DFT results

Compound & Case & Method & Remark & Result \\
\hline
β-Si3N4(0001) with 6.0 NH2 and 6.0 NH per nm² & band of the antisymmetric N-H stretch of NH2 bonded to Hf and N (one mode per cell) at the reacting site after the step N-HfCl3* + N2H4 → N-HfCl2(NHNH2)* + HCl (earlier: HfCl4 binds at N-H and loses Cl as HCl), 1.5 nm² cell & rev-vdW-DF2 & not checked against measurements; the product may have lower forms & infrared intensity (per cell, field normal to the surface) 6.4 km/mol \\
α-cristobalite SiO2(101) with 4.9 single silanols per nm² & band of the rock of CH3 bonded to In (the lower in wavenumber of 2 such; 2 modes per cell) at the reacting site after the step Hf-O-H* + InMe3 → Hf-O-InMe2* + CH4 (earlier: HfCl4 binds at O-H and loses Cl as HCl, then H2O replaces the grafted group's Cl with OH, releasing HCl (three times)), 1.6 nm² cell & PBEsol & not checked against measurements; noisy force constants; the product may have lower forms; less sure, as it couples to atoms that were held & infrared intensity (per cell, field normal to the surface) 7.1 km/mol \\
clean ($\bar{1}$11) facet of m-HfO$_2$ & band of the umbrella of CH3 bonded to N (mixed with the antisymmetric deformation of CH3 bonded to Si; 4 modes per cell) at the reacting site after the step SiMe2(NMe2)2 → SiMe2(NMe2)* + NMe2*, computational cell 1.3 nm² in area & PBEsol & not checked against measurements; the product may have lower forms; rough, from few k-points & infrared intensity (per cell, summed over both in-plane directions) 11 km/mol \\
otherwise H-covered Si(110) & band of the Si-H stretch of SiH bonded to three Si (2 modes per cell) beside the reacting site before the step Ge2H6(g) → GeH3* + GeH3* (at two bonded surface atoms (bare Si and bare Ge)), 1.3 nm² cell & PBEsol & not checked against measurements; rough, from few k-points & infrared intensity (per cell, summed over both in-plane directions) 160 km/mol \\